compound  symmetry  functional  remark  result  experiment
orthorhombic iron diselenide  -  DFT (PBE)  doubtful  cell length a 4.804 Å; unit-cell edge length b 5.780 Å; length of lattice vector c 3.600 Å  a = 4.8 Å (oP6, on the paper's own axes)
ordered In₁.₅Al₀.₅O₃  Cm, No. 8  DFT (PBEsol)  -  average distance from In to its 4 nearest neighbors 2.131 Å  -